DFT results

- europium (Eu) (space group P63/mmc), (10-11)-oriented surface, 11.6 Å film: r²SCAN DOS within ~0.2 eV of EF 1.702 states/eV per atom, spin polarization near the Fermi level 43.85 %, maximum local spin moment 6.841 Bohr magnetons